When gaseous SbCl2(NEtMe)⁻ (doublet, anion of: dichloro(ethylmethylamido)antimony) is calculated with ωB97X-D3(BJ), the Sb–Cl distance (center to ligand) is 2.626 angstrom, the r(Sb-N) is 2.010 angstrom, the chlorine–antimony–chlorine angle is 179 degrees, the smallest ∠(Cl–Sb–N) is 89 degrees and the max. bond angle Cl-Sb-N is 90 degrees.